DFT results

r2SCAN+rVV10 gives Rb2NaLuBr6 (P21/c) a formation energy of -2.03 eV/atom.

r²SCAN gives Ba2AgOsO6 (I4/m) a formation energy of -1.87 eV/atom.

r²SCAN gives Al(CO3)F (P-62c, no. 190) a formation energy of -2.44 eV/atom.

r2SCAN+U gives VOF (vanadium(III) oxyfluoride) (Pmn21, no. 31) a formation energy of -2.85 eV/atom.

rev-vdW-DF2 gives BrCl3O (P21, no. 4) a formation energy of 0.00 eV/atom.

r²SCAN predicts that PrRu3B2 (P6/mmm) has a formation energy of -0.43 eV/atom.

r²SCAN gives Li6Ge2O7 (C2/c, no. 15) a formation energy of -2.04 eV/atom.

HSE06 gives BaAgSeF (P4/nmm) a formation energy of -2.21 eV/atom.